Computed values

DFT (r2SCAN) run on Lu3TlC (space group No. 221), point defect Sr_Lu, 1 in 24 finished: energy of substitution = 1.95 eV
hybrid DFT (HSE06) run on Hg4S3Se (space group P3m1), Cl substituting for Se (site 2 of 2), 1 in 6 (remark: doubtful: it includes the strain energy of another functional's geometry) finished: energy of substitution = -0.19 eV
PET-MAD-S 1.6 (machine-learned potential) run on CrB-type yttrium monosilicide, point defect Hf_Y, 1 in 16 finished: energy of substitution = 0.73 eV
rSCAN run on YAlO3 (yttrium orthoaluminate) (space group No. 62), point defect Pb_Y, 1 in 8 (remark: doubtful: it includes the strain energy of another functional's geometry) finished: energy of substitution = 7.91 eV
optB88-vdW run on orthorhombic barium orthosilicate, point defect Lu_Ba (7-fold site), 1 in 8 (remark: doubtful: it includes the strain energy of another functional's geometry) finished: energy of substitution = 2.38 eV
PET-OMat-S (machine-learned potential) run on β-gallium(III) selenide (space group No. 9), point defect Ni_Ga (site 2 of 2), 1 in 12 finished: energy of substitution = 1.94 eV
DFT-PBEsol run on BaSr2Ti3O9 (space group No. 164), point defect Nb_Ti (site 1 of 2), 1 in 6 finished: energy of substitution = 1.01 eV
r²SCAN+rVV10 run on Mg6IrBi2 (space group No. 157), point defect Mn_Ir, 1 in 6 finished: energy of substitution = 1.62 eV
DFT (r2SCAN) run on Ti3GaC (space group No. 12), point defect Mg_Ti (next to 1 C), 1 in 18 finished: energy of substitution = 1.20 eV
r²SCAN+SOC run on K3Ta2PbO9 (space group No. 164), point defect Ba_K (site 1 of 2), 1 in 6 finished: energy of substitution = -4.89 eV
DFT (r2SCAN) run on L21 Co2MnGa, point defect Ni_Co, 1 in 16 finished: energy of substitution = -0.60 eV
hybrid DFT (HSE06) run on Ba3PAs (space group No. 65), point defect Sn_As (4-fold site), 1 in 6 finished: energy of substitution = 1.69 eV
PBEsol+SOC run on beta′-Mg9Si5, point defect Ru_Si (site 1 of 3), 1 in 10 (remark: doubtful: it includes the strain energy of another functional's geometry) finished: energy of substitution = 1.94 eV
DFT (r2SCAN) run on δ-Pd2Al3 (space group No. 164), point defect Ni_Al (11-fold site), 1 in 27 (remark: doubtful) finished: energy of substitution = 1.77 eV
HSE06+D3(BJ) run on BiSb3Se4Te2 (space group No. 1), point defect Sn_Sb (site 2 of 3), 1 in 9 finished: energy of substitution = -0.18 eV
hybrid DFT (HSE06) run on MgCu2SiS3Se (space group No. 8), point defect Br_S (site 2 of 2), 1 in 12 finished: energy of substitution = 1.77 eV